Computed values

Mg4Ti2Ta3N9 (C2/m) / r2SCAN / reflectance difference between polarizations at 555 nm 11 points